Task: estimate the RPBE result for a single Mo adatom on Cu(100) with Ru in a quarter of its top layer (remark: the same calculation in r2SCAN+rVV10 missed its lab check on metal adatoms; the adatom is metastable, as it's lower once it enters or rearranges the surface; the slab's magnetism may be an artefact; the added element's arrangement is assumed).
Answer: energy change on adsorbing an isolated atom on the surface (negative if bound) -3.876 eV

Q: What does r2SCAN give for an In atom (bonded to 6 O at 2.09 to 2.47 Å) in a-InGaZnO (In:Ga:Zn = 4:2:3) (defect-free quenched configuration #3) (remark: such values missed their lab check, which had only other elements; a learned potential made the glass)?
A: The C_Q(¹¹⁵In) is -234 MHz and the ηQ is 0.72.

Task: estimate the optB88-vdW//r2SCAN+rVV10 result for an inhibitor layer of (dimethylamino)trimethylsilane (bound by SiMe3(NMe2) → SiC3H9* + C2H6N*, opening a bond of the surface) on amorphous SiO2 with 4.1 F per nm² (1.45 nm² cell) (remark: r2SCAN+rVV10 missed its lab check on layers' densities and losses; one more molecule would fit; one patch of a glass that a learned potential made; sensitive to the site; the slab has a lower form; this layer may not form).
Answer: reaction energy per molecule for raising the grafting density from 0 to 0.7 nm⁻² -2.43 eV and reaction energy per molecule for raising the grafting density from 0.7 to 1.4 nm⁻² -0.92 eV

Q: What does PBE0-D3(BJ)//ωB97X-D3(BJ) give for the gas-phase protolysis Rh(acac)(cod) + CH3OH → Rh(CH3O)(cod) + Hacac (Hacac: acetylacetone (enol), acac: acetylacetonate, cod: 1,5-cyclooctadiene) (remark: the same calculation in ωB97M-V missed its lab check on transition metals' reaction enthalpies)?
A: The molar reaction enthalpy ΔrH at T = 298 K is 123.0 kJ mol⁻¹.

Task: estimate the B2GP-PLYP-D3(BJ)//ωB97X-D3(BJ) result for SiHBr⁺ formation from gas-phase SiH2Br (e⁻ + SiH2Br → SiHBr⁺ + H + 2e⁻) (remark: not checked against measurements).
Answer: thermochemical threshold Eth(0 K) 11.38 eV

Q: What does r2SCAN+rVV10//rev-vdW-DF2 give for the reaction 5 Al(C2H5)3(g) + TiCl4(g) → TiAl(s) + 4 Al(C2H5)2Cl(g) + 7/2 C2H4(g) + 7/2 C2H6(g) (remark: this method missed its lab check, putting depositions too far uphill)?
A: The ΔEel for the reaction is -0.26 eV, the Gibbs free energy change at 200 °C for gaseous reactants and products each at 1 bar is -3.48 eV, the Gibbs free energy change at 300 °C for gaseous reactants and products each at 1 bar is -4.12 eV and the Gibbs free energy change at 400 °C for gaseous reactants and products each at 1 bar is -4.74 eV.

Task: estimate the PBEsol result for the band of the rock of CH3 bonded to Si (the highest in wavenumber of 3 such; 3 modes per cell) at the reacting site after the step N-H* + SiMe3(NMe2) → N-SiMe3* + HNMe2 on fully passivated Si(100)-2×1 with one NH2 on each dimer atom along one side of the row and one H on each along the other (A_cell = 1.2 nm²) (remark: not checked against measurements; the product may have lower forms; rough, from few k-points).
Answer: infrared band strength per cell, summed over the two in-plane axes 410 km/mol

Task: estimate the r2SCAN-D4//ωB97X-D3(BJ) result for gas-phase negative ion formation via e⁻ + BH2(CO) → BH(CO)⁻ + H (remark: not checked against measurements).
Answer: thermochemical threshold Eth(0 K) 2.65 eV

Task: estimate the optB88-vdW//r2SCAN+rVV10 result for the reaction O-[C4H12NSi]* + WF6 → O-WF5* + [C4H12NSi]F at a full inhibitor layer of bis(dimethylamino)dimethylsilane (bound by SiMe2(NMe2)2 + H* → SiC4H12N* + C2H7N; 1.8 per nm²), less one molecule per cell, on a-Al2O3 with an OH site density of 7.2 sites/nm² (slab cell with a surface area of 1.11 nm²) (remark: not checked against measurements; an unconfirmed saddle; one patch of a glass that a learned potential made; other bonds change too; the slab has a lower form).
Answer: apparent activation energy relative to the separated reactants -0.38 eV and activation barrier relative to the adsorbed state 0.54 eV

Q: What does PBE0-D3(BJ) give for gaseous La(iPr-amd)3 (iPr-amd: N,N'-diisopropylacetamidinato)?
A: The shortest La–N bond distance between the central atom and a ligand is 2.487 angstrom, the d_max(La-N), center to ligand is 2.533 angstrom, the IAO atomic charge at the La centre is 1.21 e and the net atomic charge of the central lanthanum atom by Bader partitioning is 2.18 e.

Task: estimate the RPBE result for S substituting for Al at the Σ3 (112)[1-10] symmetric tilt grain boundary in L12 Al3Sc (one solute atom per 1.64 nm²) (remark: not checked against measurements; the cut leaves faces that lie above the crystal's plain ones).
Answer: solute-induced change in the work of separation per solute atom in the Rice-Wang model, lowest-energy site on either fracture surface (negative = embrittling) -1.54 eV

Task: estimate the r2SCAN + Boltzmann transport with a constant mean free path result for Ca3AuN [Pm-3m] (r2SCAN structure) (remark: this method missed its lab check; the mean Hall coefficient's sign depends on the scattering that is assumed; the bands' parts of the mean Hall coefficient nearly cancel, so unequal scattering could change even its sign).
Answer: ordinary RH (295 K, B → 0) -1.38 ×10⁻¹⁰ m³/C

Q: What does HSE06 at r2SCAN's lattice give for the nitrogen-indium pair (N_O–In_Hf) in m-hafnia (C1-symmetric defect at the 3-fold O site, q = +4) (remark: the structure may be metastable in r2SCAN)?
A: The average N–O bond length over 2 bonds to the defect N is 1.247 angstrom.

Q: What does LAK on r2SCAN geometries give for an O atom (bonded to 4 Zn; 2.90 Å from the defect) at interstitial H (charge -1; as H on metal; nearest metals Zn at 1.7 Å, In at 1.9 Å, Zn at 2.4 Å, In at 3.1 Å and Ga at 3.5 Å) in InGaZnO4 with an amorphous structure (remark: such values missed their lab check; a learned potential made the glass; usually not the lowest form at this charge)?
A: The C_Q(¹⁷O) is 2.65 MHz.

Task: estimate the r2SCAN with semicore states result for an In atom (bonded to 6 O at 2.03 to 2.38 Å) in amorphous In-Ga-O with In:Ga = 3:1 (defect-free quenched configuration #3) (remark: such values missed their lab check, which had only other elements; a learned potential made the glass).
Answer: C_Q(¹¹⁵In) -213 MHz

Q: What does ωB97M-V/C-PCM//B3LYP-D4 give for the aqueous oxidation of the Ge-H bond of GeH(GeH3)2-H (a cluster model of germanium) by HO2⁻ (3 further explicit waters, etchant at 1 mol/L, one-step oxidation) (remark: this method missed its lab check)?
A: The Gibbs free energy of the reactant complex relative to the separated reactants at 25 °C is 29.9 kJ mol⁻¹ and the ΔG of the product complex vs. separated reactants (25 °C) is -328.7 kJ mol⁻¹.

Task: estimate the PBEsol result for a vanadium substitutional on nickel in NiSi (nickel monosilicide) [Pnma, No. 62] (remark: not checked against measurements).
Answer: defect formation energy relative to the lowest-energy V site at the Ni-rich limit where a native defect becomes spontaneous 0.70 eV, defect formation energy relative to the lowest-energy V site at the Si-rich limit where a native defect becomes spontaneous 0.00 eV and formation energy relative to the most stable V site, at the midpoint of the chemical potential range 0.00 eV

Task: estimate the transition-state theory on optB88-vdW//r2SCAN+rVV10 (no better than guessing on published processes) result for the initial uptake of GeH4 with no inhibitor on Si(110), with one H on each top Si atom versus amorphous SiO2 with 4.1 OH per nm² (precursor gas at 10 Pa) (remark: r2SCAN+rVV10 missed its lab check on sticking probabilities; first steps on ideal surfaces, not a film's selectivity; one patch of a glass that a learned potential made; the reference surface relaxed to a lower form; the slab has a lower form; this approach missed its lab check on selectivity; uptake on H-terminated Si(110) may be too high).
Answer: log10 of the uptake rate on H-terminated Si(110) over that on SiO2 (400 °C) -4.9, log10 of the uptake rate on H-terminated Si(110) over that on SiO2 (500 °C) -4.1 and log10 of the uptake rate on H-terminated Si(110) over that on SiO2 (600 °C) -3.5

Q: What does r2SCAN+rVV10 give for MoOCl4 adsorbed on Ru(0001) surface covered by a quarter monolayer of oxygen on hcp sites in a (2×2) pattern (slab cell with a surface area of 1.01 nm²)?
A: The Δμz of the cell on adsorption, with z along the outward normal and positive meaning positive end outward is -0.42 e Å, the work function change upon adsorption is 0.74 eV, the ZPE correction to the adsorption energy is 0.02 eV and the entropy change on adsorption (harmonic approximation, 250 °C, 1 bar) is -193 J/(mol K).

Task: estimate the r2SCAN with semicore states result for an In atom (bonded to 6 O at 2.11 to 2.33 Å) in a-InGaZnO (In:Ga:Zn = 5:1:3) (defect-free quenched configuration #4) (remark: such values missed their lab check, which had only other elements; a learned potential made the glass).
Answer: C_Q(¹¹⁵In) 222 MHz

Q: What does r2SCAN ΔSCF give for an Al atom (bonded to 4 O at 1.78 to 1.80 Å; 3.2 Å into the amorphous Al2O3 from the electrode's outer plane) in a stack of amorphous Al2O3 between TiN(001) electrodes with 5.2 more O per nm² (remark: atoms' shifts narrowly missed their lab check; one small model of the interface; the stack has a lower, rebuilt form; the oxide's binding energies are probably too high)?
A: The Fermi-level-referenced Al 2p binding energy (calibrated with one measured line) is 74.13 eV.

Q: What does RPBE on r2SCAN+rVV10 geometries give for a shorted capacitor of polar (Pca21) Hf0.5Zr0.5O2 (001) between W(110) electrodes (8 cation planes thick, ordered alloy, bcc W strained to fit the film, abrupt single-domain model, polarization counted from cubic fluorite, with 1/6 O added for each outermost cation at its top interface) (remark: not checked against measurements; such voltages were far off in lab checks, mostly with the wrong sign)?
A: The built-in voltage (ΦBn,top − ΦBn,bottom)/q at D = 0 is -0.01 V.

Q: What does LDA give for the 8-formula-unit CaTiO3 perovskite supercell with 4 Zr substituted for Ti (one SQS supercell relaxed to zero stress, P1 symmetry, pseudocubic a ≤ b ≤ c) (remark: not checked against measurements; the cell is polar, so this may be a frozen ferroelectric's response; includes local shifts around the defects)?
A: The P_ion (formal charges) is 7.5 μC/cm2.

Task: estimate the r2SCAN+rVV10//rev-vdW-DF2 result for the reaction CpH* → (Cp)* + H* on Rh(111) precovered with 7.9 CO per nm² (lateral cell area: 1.01 nm²) (remark: the same calculation in rev-vdW-DF2 missed its lab check on clean surfaces' barriers; the slab's lower magnetic state isn't used).
Answer: activation barrier relative to the adsorbed reactant 0.24 eV, Ea of the reverse step, with the products adsorbed apart as the reference 0.82 eV and difference in gas-referenced transition-state energy between the covered and clean surfaces (covered − clean) 0.24 eV